DFT results

Pd2Ag5 in C2/m / SOGGA / DOS near E$_F$ (about ±0.4 eV): 0.286 states/eV per atom
perovskite YRuO$_3$ (100) surface, t$_{film}$ = 8.7 Å / PBEsol+DMFT / largest long-lived d-shell local moment in the paramagnetic state: 0.796 μ_B / maximum equal-time d-shell moment: 1.496 μ_B